Simulation summary

monoclinic GaCa4LiAs4 (010) [Cm, #8], 6.4 Å thick layer by DFT-PBE -> ionization energy 3.6 eV
trigonal Cd2SSe (11-20) [P3m1, #156], 8.4 Å thick layer by DFT (LDA) -> ionization energy 6.2 eV
Bi3SbTe6, neutral Te vacancy (site 1 of 6) in a sheet, 20-atom cell by PBEsol+D3(BJ) -> ionization energy 4.9 eV
rhombohedral NaNCO (11-20) [R3m, #160], 3.5 Å thick layer by LAK -> ionization energy 6.9 eV
rhombohedral GaInO3 (0001) [R-3, #148], 14.1 Å thick layer by PBE+D3 -> ionization energy 6.3 eV
GeBiSbTe4, sheet by LAK (remark: doubtful) -> ionization energy 5.0 eV
orthorhombic ZnCl2 (100) [Pna21, #33], 12.8 Å thick layer by DFT-PBEsol -> ionization energy 7.1 eV
orthorhombic Al3P2As (010) [Imm2, #44], 11.8 Å thick layer by PBE+D3 -> ionization energy 5.5 eV